Calculated properties

According to r2SCAN+U+rVV10, alpha-chromium(III) oxyhydroxide [#160] has a Curie–Weiss temperature of -35 K. Experimentally, CrO(OH) (phase not stated) has a Curie-Weiss temperature of -276 K (powder, 66 to 530 K, static magnetic susceptibility).

According to r2SCAN+U, GdV(PO<sub>4</sub>)<sub>2</sub> [#5] has a Curie–Weiss temperature of -3.0 K.